Computed values

[r2SCAN] Be₂B₂O₅ [C2/c]: density = 2.69 g/cc, energy of cohesion = 6.50 eV/atom
[r2SCAN] TaLuO₄ [I4₁/a]: density = 9.80 g/cc, energy above the lowest-energy combination of other phases = 14 meV per atom, energy of cohesion = 7.45 eV/atom [expt.: TaLuO4 (phase not stated): density 9.75 g/cm³]